{"compound": "trigonal MoTa3Nb2C3", "space_group": "P3m1, no. 156", "method": "PET-OMat-S (machine-learned potential)", "lowest optical-branch frequency at the BZ center (negative for an imaginary mode) [cm⁻¹]": 45.39}
{"compound": "cubic MgTiZnPt", "space_group": "F-43m, no. 216", "method": "MACE-MPA-0 (machine-learned potential)", "lowest optical-branch frequency at the BZ center (negative for an imaginary mode) [cm⁻¹]": 88.37}
{"compound": "hexagonal Au2B", "space_group": "P63/mmc, no. 194", "method": "AM05", "lowest optical-branch frequency at the BZ center (negative for an imaginary mode) [cm⁻¹]": 41.57}
{"compound": "tetragonal In4AlSb5", "space_group": "I-4m2, no. 119", "system": "[110], [001] shear strain component = +0.75%", "method": "DFT-r2SCAN", "lowest optical-branch frequency at the BZ center (negative for an imaginary mode) [cm⁻¹]": 36.64}